With r2SCAN+rVV10, we obtain for a neutral Co vacancy in NbCo2Pt [P4/mmm] (32-atom cell) a near-Fermi-level density of states (DOS, window half-width ≈ 0.4 eV) of 0.471 states/eV per atom, a DOS spin polarization near EF of -22.95 %, a net spin magnetic moment per cell of 6.447 Bohr magnetons and a largest single-site spin moment (m_max) of 1.039 Bohr magnetons.
With HSE06 hybrid DFT, we obtain for S substituting for O (next to 6 Sr) in Sr3CaO4 [Pm-3m] (1 in 16) (remark: doubtful: it includes the strain energy of another functional's geometry) a substitution energy of 2.8 eV.
With optB88-vdW, we obtain for a (010) slab of strontium disulfide (SrS₂) [C2/c] (9.0 Å thick layer) (remark: doubtful: it includes the strain energy of another functional's geometry) a specific surface energy of 0.9 J/m².
With r2SCAN meta-GGA, we obtain for W substituting for Mo in SrMo6Se8 [R-3] (1 in 12) a unit-cell parameter a of 9.653 Å, a c of 12.14 Å, an avg. dopant–NN distance (9 neighbors) of 2.642 Å and an atomic volume change ΔΩ/Ω0 of 0.090 %.
Calculations on Sc substituting for Y in Y3Ni2AuIn3 [P31m] (1 in 9) with r2SCAN+SOC yield a substitution energy of 0.3 eV.
Calculations on a (001) slab of Pd₂B [Pnnm] (7.8 Å thick layer) with HSE06 hybrid DFT (remark: doubtful: it includes the strain energy of another functional's geometry) yield a specific surface energy of 2.0 J/m².
With HLE17, we obtain for a freestanding sheet of ZrSn₃S₇Se [Pm] (layer count 1) a computed band gap Eg of 0.7 eV.
Calculations on a (110) slab of CrRuIrGa [F4̄3m] (6.3 Å thick layer) with DFT (PBEsol) (remark: not the ground state) yield a work function of 4.8 eV.